Computed values

## 0.25 ML O(fcc)/Ir(111)-(2×2), surface Ir atom (bonded to 9 Ir, and to C of the adsorbate; 1.1 Å below the adsorbate-free surface's top heavy atom) beside intact adsorbed Ru(EtCp)2, at a coverage of 0.98/nm²
RPBE ΔSCF on r²SCAN+rVV10 geometries results
remark: its lab check passed, but had no case like this; partly dissociated, with a bond stretched by over 18%
BE(Ir 4f7/2) relative to the Fermi edge with single-line experimental calibration: 60.49 eV
XPS chemical shift of Ir 4f7/2 from the substrate component: -0.32 eV